Compound	Symmetry	Method	Remark	Result
CdSiSb2	I-42d	r2SCAN+rVV10 and r2SCAN	signs depend on the cell's orientation	piezoelectric constant d14 3.0 pC/N; piezoelectric constant d36 -3.9 pC/N
BiCd2SbO6	R3	r²SCAN	-	root-mean-square displacement of Bi along one axis at 0 K 0.031 Å; root-mean-square displacement of Cd along one axis at 0 K 0.039 Å; root-mean-square displacement of Sb along one axis at 0 K 0.030 Å; root-mean-square displacement of O along one axis at 0 K 0.059 Å